DFT results

1. Ba₂TiO₄ (space group P6₂22, no. 180): r2SCAN ε_misfit on Si(111) (best match with symmetry retained) 0.5 %, area of the smallest cell lattice-matched to silicon (111) to within 2% 39 Å², lattice mismatch strain with Si(111) for the best simple match that retains symmetry 0.5 %, in-plane strain for the best simple epitaxial match to the silicon (111) substrate 0.5 %